We ran transition-state theory on r2SCAN+rVV10 on the reaction [I]* + Hf(NMe2)4 → NMe2* + [I]Hf(NMe2)3 (Hf(NMe2)4 = tetrakis(dimethylamido)hafnium) at a full inhibitor layer of iodoethane (bound by EtI → C2H4* + I* + ½ H2; 2.7 per nm²), less one molecule per cell, on W (110), bare (surface cell area 1.48 nm², p = 10 Pa) (remark: not checked against measurements; from a constrained structure, not a true saddle; the reference layer relaxed to a lower form; with estimated vibrations) and found that its log10 of the pre-exponential factor for the reaction from the adsorbed state in s⁻¹ at 250 °C is 8.5 and its log10 k_fwd (k_fwd in s⁻¹, adsorbed reactant) at 250 °C is 1.7. We ran HSE06 on tetragonal ZrO2:Ga,V (P42/nmc, 6.25% Ga and 6.25% V relative to all cations) (zero stress, one Zr28Ga2V2O64 special quasirandom structure (SQS)) (remark: not checked against measurements; the tetragonal cell is distorted, and is tetragonal only on average) and found that its mean high-frequency relative permittivity is 4.69. We ran HISS on an O vacancy near the interface of amorphous HfO2 on amorphous SiO2 (1.5 Å into the amorphous SiO2 from interface 1, total charge +2, reaction: H in the O vacancy + H on a nearby anion → the vacancy + H2) (remark: one path at one site in one model; the reactants have a lower arrangement; not checked against measurements) and found that its ΔE = E_final − E_initial is -0.16 eV. When the gas-phase reaction GaMe2(OiPr) + H2O → GaMe(OH)(OiPr) + CH4 is calculated with r2SCAN-D4//PBE0-D3(BJ) (remark: not checked against measurements; the barrier from the reactants' complex may be much higher), the one-step enthalpic barrier at 298 K, measured from the isolated reactants is 43.3 kJ mol⁻¹. When the reaction [C2F3O2]* + HfCl4 → Cl* + [C2F3O2]HfCl3* at a full inhibitor layer of CF3COOH (bound by CF3COOH + OH* → C2O2F3* + H2O; 4.2 per nm²), less one molecule per cell, on a-HfO2 with an OH site density of 6.7 sites/nm² (surface cell area 1.19 nm², p = 10 Pa) is calculated with transition-state theory on ωB97M-V//r2SCAN+rVV10 (remark: not checked against measurements; an unconfirmed saddle; one patch of a glass that a learned potential made; with estimated vibrations), the log10 k_fwd (k_fwd in s⁻¹, adsorbed reactant) at 250 °C is 6.9. We ran ωB97M-V//r2SCAN+rVV10 on the reaction WF6 → WF5* + F* at a full inhibitor layer of acetic acid (bound by AcOH + OH* → C2H3O2* + H2O; 5.4 per nm²) on a-Al2O3 with an OH site density of 7.2 sites/nm² (A = 1.11 nm² per cell) (remark: not checked against measurements; one patch of a glass that a learned potential made; other bonds change too; the reference layer relaxed to a lower form; the slab has a lower form) and found that its reaction energy before product desorption, relative to the separated reactants is 0.17 eV. When the gas-phase dissociation BH2(NMe3) → BH(NMe3) + H is calculated with r2SCAN-D4//ωB97X-D3(BJ) (remark: not checked against measurements; a ground state's spin is unsure), the energy required to break the bond at T = 0 K is 4.40 eV. When the point defect Li_Si in zinc-blende GeSi (F-43m) is calculated with DD-RSH-CAM, the r_min(Li–Ge), charge state q = +1 is 2.43 Å, the Li dopant offset from the lattice site at q = +1 is 0.91 Å, the r_min(Li–Ge), charge state q = 0 is 2.42 Å, the Li dopant offset from the lattice site at q = 0 is 0.39 Å, the r_min(Li–Ge), charge state q = -1 is 2.31 Å and the Li dopant offset from the lattice site at q = -1 is 0.26 Å. We ran RPBE//rev-vdW-DF2 on the CCHCHCHCCH2CH2CO* + O* → CCHCHCHCCHCH2CO* + OH* step on the (211) surface of Rh (remark: not checked against measurements) and found that its ΔrE for separately adsorbed species is -0.14 eV. We ran r2SCAN with semicore states on an O atom (bonded to 2 In, 1 Ga and 1 Zn at 1.83 to 2.28 Å) in low-density amorphous structure of InGaZnO4 at 4.75 grams per cubic centimetre (undefected host, quenched structure no. 2) (remark: such values missed their lab check; a learned potential made the glass; the sign means little, as η is near 1) and found that its ¹⁷O quadrupole coupling constant (C_Q) is 4.19 MHz. We ran harmonic transition-state theory on optB88-vdW//rev-vdW-DF2 on the dissociation of cyclo[CH(SiI)CHCHCHCH]* into cyclo[CH(Si)CHCHCHCH]* and I* on the Si-terminated IrSi(011) surface (axes b < a < c) (remark: the same calculation in rev-vdW-DF2 missed its lab check on barriers) and found that its log10 of the rate constant of the forward reaction in s⁻¹ at 200 °C is 9.0, its log10 of the rate constant of the forward reaction in s⁻¹ at 300 °C is 9.7, its log10 of the rate constant of the forward reaction in s⁻¹ at 400 °C is 10.2 and its log₁₀(k_−1/s⁻¹), reverse step, per site with θ = 1 for each reacting adsorbate, T = 300 °C is 9.1. We ran HSE06-D3//r2SCAN+rVV10 on ZnEt2 adsorbed on bare GaAs(110) (molecularly adsorbed at 0.74 per nm²) (remark: the same calculation in r2SCAN+rVV10 missed its lab check; at best metastable, as a reacted form is lower in r2SCAN+rVV10) and found that its ΔE_ads (negative means binding) is -1.14 eV. When Ca2Pd2Ag (Immm) (structure optimized with r2SCAN, axes chosen so that c > b > a) is calculated with HSE06 + Boltzmann transport with a constant mean free path (remark: not checked against measurements), the orbital contribution to the transverse MR ratio (3-axis avg., B·λ = 100 T·nm) is 0.82 %, the orbital contribution to the transverse MR ratio (3-axis avg., B·λ = 1000 T·nm) is 33 %, the orbital Δρ∥/ρ0 averaged over three axes at Bℓ = 100 T·nm is 0.26 % and the orbital Δρ∥/ρ0 averaged over three axes at Bℓ = 1000 T·nm is 9.0 %. We ran PBEsol ΔSCF on r2SCAN+rVV10 geometries on a surface Cu atom (bonded to 9 Cu, and to Cl of the adsorbate; 0.2 Å above the adsorbate-free surface's top heavy atom; one of 2 alike) beside intact adsorbed ZnCl2 on bare Cu(111) (coverage 1.14 per nm²) (remark: its lab check passed, but had no case like this; at best metastable, as a reacted form is lower) and found that its Cu 2p3/2 core-electron binding energy (CEBE) from EF on a scale anchored to one measured line is 932.48 eV and its Cu 2p3/2 binding energy shift relative to the substrate peak is -0.33 eV. When gaseous BHEt⁺ (singlet, cation of: ethylhydridoboron) is calculated with ωB97X-D3(BJ), the stockholder (Hirshfeld) charge on B is 0.60 e, the Hirshfeld charge of the monatomic H ligand on the B center is 0.07 e and the sum of Hirshfeld atomic charges over the CH2CH3 ligand is 0.33 e. We ran binary-encounter-Bethe (BEB) theory on Hartree-Fock orbitals with an ωB97M-V threshold on gaseous ZrCpBr (name: bromo(cyclopentadienyl)zirconium) (remark: not checked against measurements; Hartree-Fock's electronic state may differ from DFT's) and found that its total ionisation cross section σ_ion for 50 eV electrons is 19.2 Å², its total ionisation cross section σ_ion for 70 eV electrons is 19.8 Å², its total ionisation cross section σ_ion for 100 eV electrons is 18.8 Å², its total ionisation cross section σ_ion for 200 eV electrons is 14.5 Å², its total ionisation cross section σ_ion for 500 eV electrons is 8.36 Å² and its total ionisation cross section σ_ion for 1000 eV electrons is 5.03 Å². We ran ωB97M-V//r2SCAN+rVV10 on the reaction O-H* + Zr(NMe2)4 → O-Zr(NMe2)3* + HNMe2 (Zr(NMe2)4 = tetrakis(dimethylamido)zirconium) at a full inhibitor layer of bis(dimethylamino)dimethylsilane (bound by SiMe2(NMe2)2 + H* → SiC4H12N* + C2H7N; 2.3 per nm²), less one molecule per cell, on hydroxylated m-ZrO2(-111) with 4.5 bridging OH/nm² (A = 1.33 nm² per cell) (remark: not checked against measurements) and found that its saddle-point energy relative to the isolated reactants is -1.86 eV, its activation barrier from the adsorbed state is 0.51 eV, its ΔETS = ETS(with inhibitor) − ETS(without inhibitor), best site on each surface is 0.85 eV, its reaction energy before product desorption, relative to the separated reactants is -2.59 eV and its ΔE_rxn (separated reactants → separated products) is -2.84 eV. We ran ωB97M-V/C-PCM//B3LYP-D4 with no outer waters on the aqueous equilibrium [VO2(OH)2]⁻ + C4H6O6 ⇌ [VO2(C4H4O6)(H2O)]⁻ + H2O (ligand, in any protonation state: L-tartrate) (remark: not checked against measurements, and ωB97M-V/SMD's mean absolute error on binding constants is 8.1 log units) and found that its log_10 K (25 °C) is 2.4. When a lone nitrogen adatom on the graphene surface is calculated with transition-state theory on PBEsol (remark: the same calculation in r2SCAN+rVV10 missed its lab check on barriers; the prefactor is assumed, and may be tenfold off), the single-path hopping rate in the most favorable direction at 25 °C is 1.1e-05 s⁻¹, the single-path hopping rate in the most favorable direction at 100 °C is 0.051 s⁻¹, the single-path hopping rate in the most favorable direction at 250 °C is 840 s⁻¹ and the single-path hopping rate in the most favorable direction at 400 °C is 190000 s⁻¹. We ran r2SCAN+rVV10 on the reaction O-InMe2* + O3 → O-InMe(OOOMe)* (oxidant's insertion; following O-H* + InMe3 → O-InMe2* + CH4; the grafted In is bonded to one O and one OH of the surface) on α-cristobalite SiO2(101) with 4.9 Q3 silanols (single Si-OH) per nm² (A = 1.63 nm² per surface cell) (remark: not checked against measurements; the surface has already gained unpaired spins) and found that its adsorption energy before reaction, E(adsorbed) − E(separated) is -0.63 eV. When tetragonal (P42/nmc) ZrO2 with Ti on 6.25% of the cation sites (clamped to the polar phase's (111) plane at 0% biaxial strain, in its own lowest orientation, one quasi-random Zr30Ti2O64 cell) is calculated with LDA (remark: not checked against measurements), the computed energy band gap (counting any defect levels) is 3.4 eV. When the aqueous cleavage of the Si-O bond of Si(OSi(OH)3)2(OH)-OSi(OH)3 (a cluster model of SiO2) by acid hydrolysis with H3O⁺ (associative pathway, 3 additional explicit waters, etchant concentration 1 mol/L) is calculated with LC-ωPBE-D3(BJ)/SMD//B3LYP-D4 (remark: this method missed its lab check; in ωB97M-V/SMD it lies below a neighboring minimum, so is no barrier from that side; probably too high, as the hydronium must stay beside the bond), the ΔG of TS2 vs. separated reactants (H transfer, 25 °C) is 90.3 kJ mol⁻¹. We ran PBEsol on P_Ni at the NiAl(110)/α-quartz SiO2(0001) coincidence interface with O-terminated SiO2 (1 solute per 1.74 nm², 15:8 surface unit cell match, twist angle 30°, SiO2 strain 2.9% and 0.8%) (remark: not checked against measurements; an idealized interface, with no sites tried inside the SiO2; the partner has distorted) and found that its E_seg,min (from a substitutional site in bulk NiAl, negative if bound) is -3.48 eV. We ran B3LYP-D4/C-PCM with 12 explicit outer waters on [NbO(OH)4(H2O)]⁻(aq) (octahedral coordination, spin singlet) and found that its mean Nb=O distance is 1.773 Å, its average Nb–OH bond length is 2.014 Å, its mean bond length ⟨Nb–Ow⟩ is 2.442 Å, its average number of HBs donated to the outer solvating waters is 5.5 and its average hydrogen-bond number ⟨NHB⟩ (donor: outer waters, acceptor: solute) is 8. When an In atom (bonded to 5 O; to 6 O without the defect; 2.58 Å from the defect) at an O vacancy (charge +2; the missing O was bonded to 3 In and 2 Zn; nearest metals In at 2.5 Å, In at 2.5 Å, Zn at 2.5 Å, In at 2.6 Å and Zn at 2.7 Å) in amorphous InZnO_x (In/Zn = 1/5) is calculated with r²SCAN (remark: not checked against measurements; a learned potential made the glass; without the cell's charged background, about 0.2 eV higher per unit of positive charge; with the core hole its sign may differ), the initial-state In 1s core-level shift (CLS) from the mean In binding energy in the defect-free film is -0.34 eV and the defect-induced initial-state shift in the In 1s binding energy of the same atom is 0.42 eV. When *CHCHCH → *CHCHC + *H on the N/Ti-terminated TiN(100) facet is calculated with harmonic transition-state theory on optB88-vdW//rev-vdW-DF2 (remark: the same calculation in rev-vdW-DF2 missed its lab check on barriers), the log10 of the rate constant of the forward reaction in s⁻¹ at 200 °C is -1.4, the log10 of the rate constant of the forward reaction in s⁻¹ at 300 °C is 1.0, the log10 of the rate constant of the forward reaction in s⁻¹ at 400 °C is 2.7 and the log₁₀(k_−1/s⁻¹), reverse step, per site with θ = 1 for each reacting adsorbate, T = 300 °C is 7.2. When polar orthorhombic (Pca21) ZrO2 with Cr on 6.25% of the cation sites and compensating vacancies on 1.56% of the O sites (stress-free, one quasi-random Zr30Cr2O63 cell, uniform polarization reversal with oxygen crossing the cation planes, through Pbcm) is calculated with r2SCAN+rVV10 (remark: this method missed its lab check; real films switch at far lower fields), the forward intrinsic coercive field (maximum-slope estimate from the switching path) is 17.5 MV/cm and the ideal coercive field from the steepest point of the switching energy profile, backward is 16.7 MV/cm. We ran HSE06 on r2SCAN geometries on an O atom (bonded to 2 In, 1 Ga and 2 Zn at 1.97 to 2.60 Å) in amorphous In-Ga-Zn oxide (In:Ga:Zn = 2:2:1) (defect-free, quenched sample 3) (remark: such values missed their lab check; a learned potential made the glass) and found that its ¹⁷O quadrupole coupling constant (C_Q) is -2.48 MHz. We ran rev-vdW-DF2 on CCHCHC* on Si-terminated NbSi2(10-12) and found that its net Bader charge of the adsorbate is -3.30 e, its Δφ on adsorption at 1.53 nm² per adsorbate is -0.26 eV and its highest harmonic vibrational frequency of the adsorbate is 3047 cm-1. When the gas-phase reaction VI4 + H2O → VI3(OH) + HI is calculated with transition-state theory on ωB97M(2)//PBE0-D3(BJ) (remark: not checked against measurements; the barrier from the reactants' complex may be much higher), the log10(k′/s⁻¹), with k′ the pseudo-first-order rate constant at 100 Pa co-reactant and 200 °C is -4.6, the log10(k′/s⁻¹), with k′ the pseudo-first-order rate constant at 100 Pa co-reactant and 300 °C is -3.2 and the log10(k′/s⁻¹), with k′ the pseudo-first-order rate constant at 100 Pa co-reactant and 400 °C is -2.2. We ran r²SCAN on an N dangling bond (backed by two Si) near the interface of Si3N4 on Si(001) (0.1 Å into the amorphous Si3N4 from interface 2) (remark: one site in one model; the same calculation in HSE06 missed its lab check) and found that its effective electron correlation energy, U_eff, of the defect in charge state 0 is 1.54 eV. We ran harmonic transition-state theory on r2SCAN+rVV10//rev-vdW-DF2 on adsorbed CoCl2 + adsorbed Si → adsorbed CoCl + adsorbed SiCl on Si-terminated CoSi2(111) (remark: the same calculation in rev-vdW-DF2 missed its lab check on barriers) and found that its base-10 logarithm of the per-site forward rate constant in s⁻¹ at 200 °C and unit coverages is 6.6, its base-10 logarithm of the per-site forward rate constant in s⁻¹ at 300 °C and unit coverages is 7.7, its base-10 logarithm of the per-site forward rate constant in s⁻¹ at 400 °C and unit coverages is 8.5 and its log₁₀(k_−1/s⁻¹), reverse step, per site with θ = 1 for each reacting adsorbate, T = 300 °C is 4.2.